First-principles data

Calculations on Sr3Ca3Pt3AgAu2 (C2) with DFT-r2SCAN yield a volumetric mass density of 7.806 g/cm³, an average nearest-neighbour interatomic distance of 2.959 angstrom, an a-axis length of 9.955 angstrom, a b lattice parameter of 11.15 angstrom, a c of 6.125 angstrom and a ∠(a, c) of the conventional cell of 113.1 deg.

Calculations on orthorhombic Y-Au-Ga compound Y2Au2Ga (Cmmm) with DFT-r2SCAN yield a volumetric mass density of 9.597 g/cm³, an average nearest-neighbour interatomic distance of 2.810 angstrom, an a-axis length of 4.460 angstrom, a b lattice parameter of 14.08 angstrom, a c of 3.535 angstrom and a mean bond length between the Au site and its 9 nearest neighbours of 2.955 angstrom.